compound; system; theory; remark; vertical ionization potential [eV]; adiabatic ionisation energy [eV]; vertical electron affinity (VEA) [eV]; EA (adiabatic) [eV]; first VDE of the corresponding monoanion [eV]
gaseous SnClBr3; name: tribromochlorotin; r2SCAN-D4//ωB97X-D3(BJ); not checked against measurements; 10.33; 10.19; 1.63; 2.72; 3.52